2H-barium manganite [P6$_3$/mmc], double counting: following, bands: pbesol, kelvin: 600 by PBEsol+DMFT at 600 K with no U on the anions => magnetic ions' share of the states at the poorer edge of the gap by DMFT, taken as 0 if there is no gap or a wide band sets it 55 %
Ni$_3$Pd [P6$_3$/mmc], double counting: fixed, bands: r2scan, kelvin: 600 by r2SCAN+DMFT at 600 K with a fixed double counting => magnetic ions' share of the states at the poorer edge of the gap by DMFT, taken as 0 if there is no gap or a wide band sets it 0.00 %
NbRu$_6$Ga$_5$ [Cmmm] by PBEsol+DMFT at 600 K with a fixed double counting => magnetic ions' share of the states at the poorer edge of the gap by DMFT, taken as 0 if there is no gap or a wide band sets it 0.00 %
MnFeAl2 [I4/mmm], double counting: fixed, bands: pbesol, kelvin: 600 by PBEsol+DMFT at 600 K with a fixed double counting => magnetic ions' share of the states at the poorer edge of the gap by DMFT, taken as 0 if there is no gap or a wide band sets it 0.00 %